First-principles data

* Sr-doped antipolar orthorhombic Pbca HfO2 with 3.12% Sr on the cation sites and 1.56% charge-compensating O vacancies on the O sites, film constrained in plane to the (111) net of the polar phase, biaxially strained by -2%, own lowest-energy orientation, alloy modeled by one Hf31SrO63 SQS: HSE06 on r2SCAN+rVV10 geometries (remark: not checked against measurements) calculated band gap (counting any defect levels) 5.72 eV
* polar o-phase (Pca21) ZrO2 (011) film with 8 layers of metal ions and vacuum on both sides, c as polar axis, positive polar surface functionalized with NH2⁻ and negative one with H⁺, areal density 1 per 38 Å² each: r2SCAN+rVV10 (remark: not checked against measurements) effective coordination number in cation layer 7 (counted from the polarization's positive face) 6.8, effective coordination number in cation layer 8 (counted from the polarization's positive face) 5.3
* amorphous phase of In-Ga-Zn-O with 4:2:3 cation stoichiometry, Ga atom (bonded to 4 O; 3.61 Å from the defect) at interstitial H (charge -1; as H on metal; nearest metals Zn at 1.7 Å, In at 2.0 Å, Zn at 2.4 Å, Ga at 3.2 Å and In at 3.2 Å): HSE06 on r2SCAN geometries (remark: such values missed their lab check; a learned potential made the glass; usually not the lowest form at this charge) quadrupole coupling C_Q of ⁷¹Ga 16.2 MHz
* Lu2Pt [Pnma], r2SCAN structure, axes b < a < c: HSE06 hybrid DFT product ρλ of resistivity and mean free path (constant mean free path, along a) 40.9 ×10⁻¹⁶ Ω m², product ρλ of resistivity and mean free path (constant mean free path, along b) 15.4 ×10⁻¹⁶ Ω m², product ρλ of resistivity and mean free path (constant mean free path, along c) 23.6 ×10⁻¹⁶ Ω m², product ρλ of resistivity and mean free path (constant mean free path, from the conductivity's mean over directions) 22.8 ×10⁻¹⁶ Ω m²
* 4H-SiC, Hf interstitial, most stable configuration on the diffusion path: HSE06 hybrid DFT (remark: a rival form or path lies close; not checked against measurements) relaxation volume (charge +4, Fermi level at the valence band top) 18.8 Å³, relaxation volume (charge +4, Fermi level at the conduction band bottom) 20.3 Å³
* InGaZnO4 in a low-density amorphous state at 5.24 g/cm³, O atom (neighbours Ga at 1.84 Å (which has 3 O), Zn at 1.99 Å (4 O), In at 2.06 Å (6 O); 3.07 Å from the defect) at an O vacancy holding one H (charge 0; as H on metal; the missing O was bonded to 1 Ga and 2 Zn; nearest metals Ga at 1.8 Å, Zn at 1.9 Å, Zn at 2.1 Å, Zn at 2.8 Å and Zn at 3.8 Å): LAK on r2SCAN geometries (remark: a learned potential made the glass; it may ionize in a larger cell; this form is never the stable one in HSE06) net s spin on the atom (in its PAW sphere) 0.007 electrons, net p spin on the atom (in its PAW sphere) 0.098 electrons
* AlN, Hf substituting for Al, charge +1, atom: Al with 4 N at 1.88 to 1.96 Å, 4.9 Å from the defect: r2SCAN ΔSCF (remark: such values missed their lab check, which had only other elements) core-level Al 2p binding-energy shift (relative to the perfect crystal) 0.57 eV, initial-state part of the Al 2p shift (relative to the perfect crystal) 0.60 eV, final-state (screening) part of the Al 2p shift (relative to the perfect crystal) -0.03 eV
* amorphous phase of In-Ga-Zn-O with 2:2:1 cation stoichiometry, O atom (bonded to 1 In and 2 Ga; 3.96 Å from the defect) at interstitial H (charge -1; as H on metal; nearest metals In at 1.7 Å, In at 3.1 Å, In at 3.2 Å, Ga at 3.4 Å and Ga at 3.5 Å): r2SCAN meta-GGA (remark: such values missed their lab check; a learned potential made the glass; usually not the lowest form at this charge; includes a lasting rearrangement of the glass; the sign means little, as η is near 1) quadrupole coupling C_Q of ¹⁷O -4.21 MHz, field-gradient asymmetry η 0.90